Calculated properties

With DFT-PBEsol, we obtain for an orthorhombic neptunium diantimonide(110) slab (Cmce) (4.3 Å slab) a surface energy σ of 0.73 J/m2.

With DFT-HSE06, we obtain for a hexagonal Nb$_2$CuZn$_3$(10$\bar{1}$0) slab (P6$_3$/mmc) (8.7 Å slab) (remark: doubtful: it includes the strain energy of another functional's geometry) a surface energy σ of 1.84 J/m2.

Calculations on a tetragonal La$_2$H$_5$(110) slab (I4$_1$/amd) (5.8 Å slab) with DFT-PBEsol yield a surface energy σ of 0.93 J/m2.

Calculations on a cubic CoCu$_2$(111) slab (Fm$\bar{3}$m) (6.3 Å slab) with MACE-MPA-0 (machine-learned potential) yield a surface energy σ of 0.82 J/m2.

With DFT-PBEsol, we obtain for an orthorhombic NaCaClBr$_2$(100) slab (Cmcm) (4.1 Å slab) a surface energy σ of 0.24 J/m2.

Calculations on the (001) surface of Sr3Si2As4 (C2/c) (9.3 Å film) with mBEEF (remark: doubtful: it includes the strain energy of another functional's geometry) yield a surface energy σ of 0.43 J/m2.

With DFT-HSE06, we obtain for a monoclinic PdAu$_3$In$_2$(100) slab (C2/m) (12.0 Å slab) (remark: doubtful: it includes the strain energy of another functional's geometry) a surface energy σ of 0.98 J/m2.

With DFT-PBEsol, we obtain for the (110) surface of Zn2OS (I-42d) (5.2 Å film) a surface energy σ of 0.67 J/m2.